Simulation summary

Within DFT (PBE), ordered Sn<sub>0.5</sub>Ge<sub>0.5</sub>O<sub>2</sub> (space group P2<sub>1</sub>/c) (-0.5% biaxial strain in the (001) plane) is found to have a volume of 11.1 Å³ per atom.

Within r2SCAN+rVV10, a sheet of TaMoTe4 (+3% biaxial strain in its plane) is found to have a work function of 5.19 eV.

Within rev-vdW-DF2, manganese iodide (MnI<sub>2</sub>) (space group C2/m) is found to have a largest spin moment on one atom of 4.295 μB. When MnI2 (hexagonal, P-3m1) is measured, the ordered moment is 4.6 μB (for Mn, neutron diffraction).

aluminum vanadium carbide (AlVC<sub>2</sub>) (space group P3m1) (-2% uniaxial strain along [0001]) was studied in DFT (PBEsol), where its lattice constant a equals 3.361 Å, its lattice constant c equals 12.66 Å, its density equals 4.101 g/cm³, its mean distance to the nearest neighbour equals 1.963 Å, its shortest distance from C to its first shell of neighbours equals 1.884 Å and its longest distance from C to its first shell of neighbours equals 2.116 Å.

Within DFT (PBEsol), lead titanium sulfide (Pb<sub>3</sub>Ti<sub>2</sub>S<sub>7</sub>) (space group I4/mmm) is found to have a volume of 21.9 Å³ per atom.

intermetallic AgAu<sub>2</sub> (space group Immm) (-4.5% biaxial strain in the (001) plane, other dimensions held) was studied in DFT (PBEsol) (remark: without LO-TO splitting), where its top optical phonon equals 188 cm⁻¹.

intermetallic FePtPdNi (space group P2/m) was studied in r2SCAN+rVV10, where its net moment equals 1.21 μB per atom.

Within DFT (PBEsol), WSe3 (space group P21/c) is found to have a density of 7.754 g/cm³, a mean distance to the nearest neighbour of 2.396 Å, a lattice constant a of 6.268 Å, a lattice constant b of 6.189 Å, a lattice constant c of 9.344 Å and a β of the conventional cell of 96.17 °.